DFT results

DFT-PBEsol run on cubic MnCu₃LiSe₄ in P4̄3m, no. 215, neutral Mn antisite on the Li site (Mn_Li), supercell size: 36 atoms finished: average outward relaxation of the first-neighbor shell around the defect = -0.065 Å, largest atomic shift in the host crystal = 0.065 Å
DFT-r2SCAN run on tetragonal In₃Sc₂Sr in P4/mmm, no. 123, neutral Sc antisite on the Sr site (Sc_Sr), supercell size: 24 atoms finished: average outward relaxation of the first-neighbor shell around the defect = -0.090 Å, largest atomic shift in the host crystal = 0.216 Å
DFT-r2SCAN run on tetragonal Bi₄AgRhLa₂ in P4̄m2, no. 115, neutral Bi vacancy (V_Bi) (site 1 of 3), supercell size: 32 atoms (remark: doubtful: the cell's symmetry or starting geometry may have kept it from a lower structure) finished: average outward relaxation of the first-neighbor shell around the defect = 0.004 Å, largest atomic shift in the host crystal = 0.052 Å
DFT-r2SCAN run on orthorhombic MnCaSrSe₃ in Cmcm, no. 63, neutral Mn vacancy (V_Mn), supercell size: 36 atoms (remark: not the ground state) finished: average outward relaxation of the first-neighbor shell around the defect = 0.184 Å, largest atomic shift in the host crystal = 0.210 Å
DFT-r2SCAN run on monoclinic FeRbSe₂ in C2/c, no. 15, neutral Rb vacancy (V_Rb), supercell size: 32 atoms finished: average outward relaxation of the first-neighbor shell around the defect = 0.033 Å, largest atomic shift in the host crystal = 0.177 Å
DFT-r2SCAN run on hexagonal Mn₁₀Ge₃Si₃ in P6̄2m, no. 189, neutral Ge antisite on the Si site (Ge_Si), supercell size: 32 atoms finished: average outward relaxation of the first-neighbor shell around the defect = 0.034 Å, largest atomic shift in the host crystal = 0.063 Å
DFT-r2SCAN run on monoclinic GaInN₂ in Cc, no. 9, neutral In antisite on the Ga site (In_Ga) (site 1 of 2), supercell size: 32 atoms finished: average outward relaxation of the first-neighbor shell around the defect = 0.155 Å, largest atomic shift in the host crystal = 0.175 Å
DFT-r2SCAN run on Cu3SbSe4 in P-43m, neutral Cu vacancy, 32-atom cell finished: average outward relaxation of the first-neighbor shell around the defect = -0.057 Å, largest atomic shift in the host crystal = 0.083 Å
DFT-r2SCAN run on hexagonal MoV₂B₆ in P6/mmm, no. 191, neutral Mo vacancy (Vac_Mo), supercell size: 54 atoms finished: average outward relaxation of the first-neighbor shell around the defect = -0.078 Å, largest atomic shift in the host crystal = 0.086 Å
DFT-r2SCAN run on inverse trirutile Cr2WO6 in P42/mnm, neutral W-on-Cr antisite, 36-atom cell (remark: not the ground state) finished: average outward relaxation of the first-neighbor shell around the defect = -0.017 Å, largest atomic shift in the host crystal = 0.133 Å
DFT-r2SCAN run on hexagonal Cr₃Ta₄ in P6/mmm, no. 191, neutral Ta vacancy (V_Ta) (15-fold site), supercell size: 28 atoms finished: average outward relaxation of the first-neighbor shell around the defect = 0.007 Å, largest atomic shift in the host crystal = 0.136 Å
DFT-r2SCAN run on Pt2GeSi in Pmc21, neutral Pt vacancy (site 1 of 4), 32-atom cell finished: average outward relaxation of the first-neighbor shell around the defect = -0.106 Å, largest atomic shift in the host crystal = 0.261 Å
DFT-r2SCAN run on Na2HOBr in P21/m, neutral Br vacancy, 30-atom cell finished: average outward relaxation of the first-neighbor shell around the defect = -0.031 Å, largest atomic shift in the host crystal = 0.051 Å
DFT-r2SCAN run on monoclinic ZnHgSSe in Cm, no. 8, neutral Hg vacancy (V_Hg) (site 2 of 3), supercell size: 48 atoms finished: average outward relaxation of the first-neighbor shell around the defect = -0.325 Å, largest atomic shift in the host crystal = 0.349 Å
DFT-r2SCAN run on orthorhombic SnGe₆Si in Amm2, no. 38, neutral Si antisite on the Ge site (Si_Ge) (site 2 of 4), supercell size: 32 atoms finished: average outward relaxation of the first-neighbor shell around the defect = -0.042 Å, largest atomic shift in the host crystal = 0.044 Å
DFT-r2SCAN run on monoclinic Hg₂AsCl₂ in C2/m, no. 12, neutral Hg antisite on the Cl site (Hg_Cl) (site 2 of 3), supercell size: 40 atoms finished: average outward relaxation of the first-neighbor shell around the defect = 0.073 Å, largest atomic shift in the host crystal = 0.334 Å
DFT-r2SCAN run on rhombohedral Al₇PAs₆ in R3m, no. 160, neutral Al antisite on the As site (Al_As) (site 5 of 6), supercell size: 42 atoms finished: average outward relaxation of the first-neighbor shell around the defect = 0.104 Å, largest atomic shift in the host crystal = 0.203 Å
DFT-r2SCAN run on monoclinic Sn₇Ge₉ in Cm, no. 8, neutral Sn vacancy (V_Sn) (site 4 of 7), supercell size: 48 atoms finished: average outward relaxation of the first-neighbor shell around the defect = -0.438 Å, largest atomic shift in the host crystal = 0.500 Å
DFT-r2SCAN run on rhombohedral Ag₃Ca₄Ge in R3̄m, no. 166, neutral Ge antisite on the Ca site (Ge_Ca) (8-fold site), supercell size: 32 atoms finished: average outward relaxation of the first-neighbor shell around the defect = -0.311 Å, largest atomic shift in the host crystal = 0.647 Å
DFT-r2SCAN run on CuInAl4O8 in F-43m, neutral In-on-Al antisite, 56-atom cell finished: average outward relaxation of the first-neighbor shell around the defect = 0.218 Å, largest atomic shift in the host crystal = 0.292 Å
DFT-r2SCAN run on triclinic V₂Mn₂O₇ in P1̄, no. 2, neutral O vacancy (Vac_O) (4-fold site), supercell size: 66 atoms finished: average outward relaxation of the first-neighbor shell around the defect = 0.197 Å, largest atomic shift in the host crystal = 0.675 Å
DFT-r2SCAN run on tetragonal BiPd₆Ti in P4/mmm, no. 123, neutral Pd vacancy (V_Pd) (next to 2 Bi, 8 Pd and 2 Ti), supercell size: 32 atoms finished: average outward relaxation of the first-neighbor shell around the defect = -0.044 Å, largest atomic shift in the host crystal = 0.140 Å
DFT-r2SCAN run on orthorhombic AgYSSe in Cmm2, no. 35, neutral S antisite on the Se site (S_Se), supercell size: 32 atoms finished: average outward relaxation of the first-neighbor shell around the defect = -0.069 Å, largest atomic shift in the host crystal = 0.102 Å
DFT-r2SCAN run on triclinic Sn₂Pd₁₃ in P1̄, no. 2, neutral Pd vacancy (V_Pd) (site 3 of 7), supercell size: 30 atoms finished: average outward relaxation of the first-neighbor shell around the defect = -0.044 Å, largest atomic shift in the host crystal = 0.078 Å
DFT-HSE06 run on Rb4AuI2Cl in P2/m, neutral I-on-Cl antisite, 32-atom cell finished: average outward relaxation of the first-neighbor shell around the defect = 0.185 Å, largest atomic shift in the host crystal = 0.196 Å
DFT-r2SCAN run on Au4Zn3In in P4/mmm, neutral Zn vacancy (site 1 of 3), 32-atom cell finished: average outward relaxation of the first-neighbor shell around the defect = -0.048 Å, largest atomic shift in the host crystal = 0.059 Å
DFT-r2SCAN run on Sc4PdNi2Ag in R-3m, neutral Sc-on-Pd antisite, 32-atom cell finished: average outward relaxation of the first-neighbor shell around the defect = 0.103 Å, largest atomic shift in the host crystal = 0.169 Å
r2SCAN+D3(BJ) run on monoclinic Mo₄S₅SeTe₂ in Pm, no. 6, neutral S vacancy (V_S) (site 3 of 5), supercell size: 24 atoms finished: average outward relaxation of the first-neighbor shell around the defect = -0.019 Å, largest atomic shift in the host crystal = 0.057 Å
HSE06+D3 run on trigonal PtZrS₃Se in P3m1, no. 156, neutral Zr antisite on the Pt site (Zr_Pt), supercell size: 24 atoms finished: average outward relaxation of the first-neighbor shell around the defect = 0.176 Å, largest atomic shift in the host crystal = 0.208 Å
DFT-r2SCAN run on monoclinic PtHf₁₀Sb₅ in C2, no. 5, neutral Hf vacancy (V_Hf) (6-fold site), supercell size: 32 atoms finished: average outward relaxation of the first-neighbor shell around the defect = -0.157 Å, largest atomic shift in the host crystal = 0.208 Å
DFT-r2SCAN run on rhombohedral Cu₃Pt₅ in R3̄m, no. 166, neutral Pt vacancy (V_Pt) (site 1 of 3), supercell size: 32 atoms finished: average outward relaxation of the first-neighbor shell around the defect = -0.046 Å, largest atomic shift in the host crystal = 0.058 Å
r2SCAN+rVV10 run on trigonal Mo₂Ta₂S₃Se₅ in P3m1, no. 156, neutral S antisite on the Mo site (S_Mo) (site 1 of 2), supercell size: 36 atoms finished: average outward relaxation of the first-neighbor shell around the defect = 0.132 Å, largest atomic shift in the host crystal = 0.221 Å